First-principles data

r2SCAN run on ScPtZn (Cmcm), (021) surface finished: surface formation energy = 1.5 J/m²